First-principles data

BaPb$_{3}$ (space group R-3m, No. 166), (0001) surface plane, 14.3 Å thick
functional: DFT-r2SCAN
remark: doubtful
near-Fermi-level density of states (DOS, window half-width ≈ 0.2 eV): 0.480 states/eV per atom